Simulation summary

Calculations on CuSmP2 (I4/mmm, tetragonal) with r²SCAN yield a ΔE_f of -1.0 eV/atom.
Calculations on CaAsP2 (P-1, triclinic) with HSE06 yield a ΔE_f of -0.7 eV/atom.
With r²SCAN, we obtain for Sn3Co2Mn (Cmmm, orthorhombic) a ΔE_f of 0.0 eV/atom.
Calculations on AlY2H2 (Cmcm, orthorhombic) with r²SCAN yield a ΔE_f of -0.5 eV/atom.
With r²SCAN, we obtain for CoB (cobalt monoboride) (Pnma, orthorhombic) a ΔE_f of -0.3 eV/atom.
Calculations on Ir5Fe11 (P4/mmm, tetragonal) with r²SCAN yield a ΔE_f of -0.2 eV/atom.
With r²SCAN, we obtain for Pm3Au5 (Cmcm) a ΔE_f of -0.9 eV/atom.
Calculations on Al2Ir3Ti3 (R3m, rhombohedral) with PBEsol yield a ΔE_f of -0.8 eV/atom.
Calculations on Ga4GeC4 (P63mc) with HSE06 yield a ΔE_f of 0.5 eV/atom.
With r²SCAN, we obtain for wurtzite-stannite HgCu2SiS4 a ΔE_f of -0.5 eV/atom.
With r²SCAN, we obtain for Cd4Au2Mg5 (C2/m, monoclinic) a ΔE_f of -0.3 eV/atom.
With r²SCAN, we obtain for pyrochlore cadmium pyrotantalate a ΔE_f of -2.5 eV/atom.
Calculations on Mg4Cu8Ge4Te15Cl (Cm, monoclinic) with PBEsol yield a ΔE_f of -0.2 eV/atom.
With r²SCAN, we obtain for melilite-type Be2Y2GeO7 a ΔE_f of -3.1 eV/atom.